r2SCAN run on TlSbO2 (Cc) finished: magnetic moment per atom = 0.00 Bohr magnetons per atom
r2SCAN+rVV10 run on AgSnSb2Te5 (#156) finished: magnetic moment per atom = 0.00 Bohr magnetons per atom
HSE06+D3 run on NaPbIO6 (P312) finished: magnetic moment per atom = 0.00 Bohr magnetons per atom
r2SCAN run on GdCuO3 (R-3c) finished: magnetic moment per atom = 0.00 Bohr magnetons per atom
r2SCAN+rVV10 run on SnBr4 (#14) finished: magnetic moment per atom = 0.00 Bohr magnetons per atom
r2SCAN+rVV10 run on Hg2GeO4 (#88) finished: magnetic moment per atom = 0.00 Bohr magnetons per atom
PBEsol run on HfNF (#14) finished: magnetic moment per atom = 0.00 Bohr magnetons per atom
r2SCAN run on Zr3Al3Si4 (Cmmm) finished: magnetic moment per atom = 0.00 Bohr magnetons per atom
r2SCAN run on Ba5Ta2O10 (Pm) finished: magnetic moment per atom = 0.00 Bohr magnetons per atom
r2SCAN+rVV10 run on Pt9Au (#12) finished: magnetic moment per atom = 0.00 Bohr magnetons per atom
r2SCAN run on Er2Ni2I (#194) (remark: 4f moments left out) finished: magnetic moment per atom = 0.03 Bohr magnetons per atom
PBE run on La2MgIr (Fm-3m) finished: magnetic moment per atom = 0.00 Bohr magnetons per atom
r2SCAN run on NaCu4Sb2 (#166) finished: magnetic moment per atom = 0.00 Bohr magnetons per atom
PBE run on Ir2B2O (#139) finished: magnetic moment per atom = 0.00 Bohr magnetons per atom
r2SCAN run on CsCl-type RhGa finished: magnetic moment per atom = 0.00 Bohr magnetons per atom
r2SCAN run on TiTa3B4 (#38) finished: magnetic moment per atom = 0.00 Bohr magnetons per atom
r2SCAN+rVV10 run on CsCaP (P63/mmc) finished: magnetic moment per atom = 0.00 Bohr magnetons per atom
r2SCAN run on RaPd2P2 (#123) finished: magnetic moment per atom = 0.00 Bohr magnetons per atom
r2SCAN+rVV10 run on MgBe2MoO6 (#148) finished: magnetic moment per atom = 0.00 Bohr magnetons per atom
HSE06 run on NpO3 (#140) finished: magnetic moment per atom = 0.00 Bohr magnetons per atom
r2SCAN run on GdPt7Pb2 (I4/mmm) (remark: the magnetic order is undecided) finished: magnetic moment per atom = 0.00 Bohr magnetons per atom
PBE run on Ca3Ni5In (P-3m1) finished: magnetic moment per atom = 0.00 Bohr magnetons per atom
r2SCAN run on Ba2ZnGe2O7 (P-421m) finished: magnetic moment per atom = 0.00 Bohr magnetons per atom
r2SCAN+rVV10 run on ThNiSi (#109) finished: magnetic moment per atom = 0.00 Bohr magnetons per atom
r2SCAN+rVV10 run on SrTl2Al2 (#139) finished: magnetic moment per atom = 0.00 Bohr magnetons per atom
r2SCAN run on Ho3Pt3In3H (#174) (remark: 4f moments left out) finished: magnetic moment per atom = 0.00 Bohr magnetons per atom
r2SCAN run on Li2Ca3S4 (#15) finished: magnetic moment per atom = 0.00 Bohr magnetons per atom
r2SCAN run on MgCu4Al8 (#139) finished: magnetic moment per atom = 0.00 Bohr magnetons per atom
r2SCAN run on trigonal K3Na(SeO4)2 finished: magnetic moment per atom = 0.00 Bohr magnetons per atom
PBE run on CaPt (#221) finished: magnetic moment per atom = 0.00 Bohr magnetons per atom
r2SCAN run on CdSO4 (Cmcm) finished: magnetic moment per atom = 0.00 Bohr magnetons per atom
r2SCAN+rVV10 run on La4Sn (#87) finished: magnetic moment per atom = 0.00 Bohr magnetons per atom